Computed values

F4 K1 O1 V1 (P21/c)
functional: r²SCAN
distance to the next valence band: 0.00 eV

C24H24N2O2 (P-1)
functional: r²SCAN+rVV10
distance to the next valence band: 0.79 eV

Y4Sc2C3S3 (C2/c)
functional: r²SCAN
distance to the next valence band: 0.00 eV

Ba4OCl6 (barium oxychloride) (P63mc)
functional: r²SCAN+rVV10
distance to the next valence band: 0.00 eV

potassium thallium strontium bromide KTlSr2Br6 (R3)
functional: r²SCAN+rVV10
distance to the next valence band: 0.56 eV

cesium bismuth bromide CsBi2Br7 (P-1)
functional: r²SCAN+rVV10
distance to the next valence band: 0.00 eV

C5H8N2S (Cmcm)
functional: r²SCAN+rVV10
distance to the next valence band: 0.37 eV

C11H20AuClN2 (C2/c)
functional: r²SCAN+rVV10
distance to the next valence band: 0.00 eV